First-principles data

Calculations on the reaction Mo(NH2)Cp2* → MoCp2(NH)* + H* on Mo/N-terminated β-Mo2N(001) with rev-vdW-DF2 (remark: this method puts whole depositions too far uphill; the program warned about an electronic state) yield a reaction energy E_rxn, non-interacting separate adsorbates of -0.11 eV. With r2SCAN+rVV10, we obtain for Cl/Mo(110) with 4.8 Cl atoms nm⁻² adsorbed on the originally clean surface (surface unit cell of 0.84 nm²) (remark: from a provisional projection) an average back-bond ICOHP to Mo before surface modification (bonds that stay intact, surface Mo that receives 1 added Cl) of -2.27 eV and a bond-averaged ICOHP for intact back bonds from surface Mo with 1 added Cl to neighboring Mo, after modification of -2.17 eV.